r²SCAN run on Ir2CsAs2 (I4/mmm, #139) finished: phonon-limited resistivity at 300 K along the most conductive direction (r2SCAN) = 20.64 micro-ohm cm, maximum-to-minimum directional resistivity ratio from the r²SCAN functional = 5.8, phonon contribution to the resistivity at 77 K (Ziman formula, r2SCAN meta-GGA) = 5.10 micro-ohm cm, r2SCAN phonon-limited TCR at 300 K = 0.36 % per K, r2SCAN Drude scattering time τ at 300 K = 15.7 fs, unscreened plasma frequency ω_p from the r²SCAN functional = 3.31 eV
r²SCAN run on BaSi (Cmcm, #63) finished: phonon-limited resistivity at 300 K along the most conductive direction (r2SCAN) = 34.26 micro-ohm cm, maximum-to-minimum directional resistivity ratio from the r²SCAN functional = 4.81, phonon contribution to the resistivity at 77 K (Ziman formula, r2SCAN meta-GGA) = 11.30 micro-ohm cm, r2SCAN phonon-limited TCR at 300 K = 0.36 % per K, τ_Drude(300 K) = 24.1 fs, unscreened plasma frequency ω_p from the r²SCAN functional = 1.71 eV
r²SCAN run on Ir2LaGe2 (I4/mmm, #139) finished: phonon-limited resistivity at 300 K along the most conductive direction (r2SCAN) = 9.54 micro-ohm cm, maximum-to-minimum directional resistivity ratio from the r²SCAN functional = 3.46, phonon contribution to the resistivity at 77 K (Ziman formula, r2SCAN meta-GGA) = 3.20 micro-ohm cm, r2SCAN phonon-limited TCR at 300 K = 0.36 % per K, r2SCAN Drude scattering time τ at 300 K = 16.0 fs, unscreened plasma frequency ω_p from the r²SCAN functional = 4.11 eV
r²SCAN run on Zn2CsSb2 (I4/mmm, #139) finished: phonon-limited resistivity at 300 K along the most conductive direction (r2SCAN) = 25.46 micro-ohm cm, maximum-to-minimum directional resistivity ratio from the r²SCAN functional = 97.67, phonon contribution to the resistivity at 77 K (Ziman formula, r2SCAN meta-GGA) = 8.59 micro-ohm cm, r2SCAN phonon-limited TCR at 300 K = 0.34 % per K, r2SCAN Drude scattering time τ at 300 K = 8.7 fs, unscreened plasma frequency ω_p from the r²SCAN functional = 3.84 eV
r²SCAN run on Cu2CaLi2As2 (R-3m, #166) finished: phonon-limited resistivity at 300 K along the most conductive direction (r2SCAN) = 54.85 micro-ohm cm
r²SCAN run on Re2Ti (I4/mmm, #139) finished: phonon-limited resistivity at 300 K along the most conductive direction (r2SCAN) = 9.29 micro-ohm cm, maximum-to-minimum directional resistivity ratio from the r²SCAN functional = 1.58, phonon contribution to the resistivity at 77 K (Ziman formula, r2SCAN meta-GGA) = 1.24 micro-ohm cm, r2SCAN phonon-limited TCR at 300 K = 0.38 % per K, τ_Drude(300 K) = 14.0 fs, unscreened plasma frequency ω_p from the r²SCAN functional = 5.76 eV
r²SCAN run on ScRhAl5 (P4/mmm) finished: phonon-limited resistivity at 300 K along the most conductive direction (r2SCAN) = 10.57 micro-ohm cm, maximum-to-minimum directional resistivity ratio from the r²SCAN functional = 1.65, phonon contribution to the resistivity at 77 K (Ziman formula, r2SCAN meta-GGA) = 1.25 micro-ohm cm, r2SCAN phonon-limited TCR at 300 K = 0.39 % per K, r2SCAN Drude scattering time τ at 300 K = 16.5 fs, unscreened plasma frequency ω_p from the r²SCAN functional = 4.93 eV
r²SCAN run on LuBe5 (P6/mmm) finished: phonon-limited resistivity at 300 K along the most conductive direction (r2SCAN) = 9.06 micro-ohm cm, maximum-to-minimum directional resistivity ratio from the r²SCAN functional = 1.34, Ziman resistivity ρ_e-ph at T = 77 K = 1.00 micro-ohm cm, r2SCAN phonon-limited TCR at 300 K = 0.48 % per K, r2SCAN Drude scattering time τ at 300 K = 14.6 fs, unscreened plasma frequency ω_p from the r²SCAN functional = 5.53 eV
r²SCAN run on ThLaB2N2 (Amm2, #38) finished: phonon-limited resistivity at 300 K along the most conductive direction (r2SCAN) = 8.20 micro-ohm cm, maximum-to-minimum directional resistivity ratio from the r²SCAN functional = 13.17, phonon contribution to the resistivity at 77 K (Ziman formula, r2SCAN meta-GGA) = 0.95 micro-ohm cm, relative temperature coefficient of the electron-phonon resistivity, d(ln ρ)/dT, at 300 K = 0.48 % per K, r2SCAN Drude scattering time τ at 300 K = 16.3 fs, unscreened plasma frequency ω_p from the r²SCAN functional = 4.66 eV
r²SCAN run on Sr3Ge2C6H3 (R3m, #160) finished: phonon-limited resistivity at 300 K along the most conductive direction (r2SCAN) = 10.82 micro-ohm cm, maximum-to-minimum directional resistivity ratio from the r²SCAN functional = 59.15, phonon contribution to the resistivity at 77 K (Ziman formula, r2SCAN meta-GGA) = 1.70 micro-ohm cm, r2SCAN phonon-limited TCR at 300 K = 0.649 % per K, r2SCAN Drude scattering time τ at 300 K = 35.3 fs, unscreened plasma frequency ω_p from the r²SCAN functional = 2.94 eV
r²SCAN run on Pd3ScH (Pm-3m, #221) finished: phonon-limited resistivity at 300 K along the most conductive direction (r2SCAN) = 29.75 micro-ohm cm, maximum-to-minimum directional resistivity ratio from the r²SCAN functional = 1, phonon contribution to the resistivity at 77 K (Ziman formula, r2SCAN meta-GGA) = 3.02 micro-ohm cm, r2SCAN phonon-limited TCR at 300 K = 0.419 % per K, r2SCAN Drude scattering time τ at 300 K = 30.7 fs, unscreened plasma frequency ω_p from the r²SCAN functional = 2.32 eV
r²SCAN run on Al2CuHf (P4/mmm, #123) finished: phonon-limited resistivity at 300 K along the most conductive direction (r2SCAN) = 9.93 micro-ohm cm, maximum-to-minimum directional resistivity ratio from the r²SCAN functional = 1.28, phonon contribution to the resistivity at 77 K (Ziman formula, r2SCAN meta-GGA) = 1.81 micro-ohm cm, r2SCAN phonon-limited TCR at 300 K = 0.368 % per K, r2SCAN Drude scattering time τ at 300 K = 15.6 fs, unscreened plasma frequency ω_p from the r²SCAN functional = 5.20 eV
r²SCAN run on BaIr2Si2 (I4/mmm) finished: phonon-limited resistivity at 300 K along the most conductive direction (r2SCAN) = 10.70 micro-ohm cm, maximum-to-minimum directional resistivity ratio from the r²SCAN functional = 2.26, phonon contribution to the resistivity at 77 K (Ziman formula, r2SCAN meta-GGA) = 2.72 micro-ohm cm, r2SCAN phonon-limited TCR at 300 K = 0.376 % per K, r2SCAN Drude scattering time τ at 300 K = 25.3 fs, unscreened plasma frequency ω_p from the r²SCAN functional = 3.37 eV
r²SCAN run on L21 AlTiCu2 finished: phonon-limited resistivity at 300 K along the most conductive direction (r2SCAN) = 15.46 micro-ohm cm, maximum-to-minimum directional resistivity ratio from the r²SCAN functional = 1, phonon contribution to the resistivity at 77 K (Ziman formula, r2SCAN meta-GGA) = 2.42 micro-ohm cm, relative temperature coefficient of the electron-phonon resistivity, d(ln ρ)/dT, at 300 K = 0.37 % per K, r2SCAN Drude scattering time τ at 300 K = 13.4 fs, unscreened plasma frequency ω_p from the r²SCAN functional = 4.85 eV
r²SCAN run on AlCu2Li (Fm-3m, #225) finished: phonon-limited resistivity at 300 K along the most conductive direction (r2SCAN) = 4.27 micro-ohm cm, maximum-to-minimum directional resistivity ratio from the r²SCAN functional = 1, Ziman resistivity ρ_e-ph at T = 77 K = 0.64 micro-ohm cm, r2SCAN phonon-limited TCR at 300 K = 0.378 % per K, r2SCAN Drude scattering time τ at 300 K = 15.0 fs, unscreened plasma frequency ω_p from the r²SCAN functional = 8.74 eV
r²SCAN run on KCu2S2 (I4/mmm) finished: phonon-limited resistivity at 300 K along the most conductive direction (r2SCAN) = 36.08 micro-ohm cm, maximum-to-minimum directional resistivity ratio from the r²SCAN functional = 5.35, phonon contribution to the resistivity at 77 K (Ziman formula, r2SCAN meta-GGA) = 7.81 micro-ohm cm, relative temperature coefficient of the electron-phonon resistivity, d(ln ρ)/dT, at 300 K = 0.37 % per K, r2SCAN Drude scattering time τ at 300 K = 14.9 fs, unscreened plasma frequency ω_p from the r²SCAN functional = 2.58 eV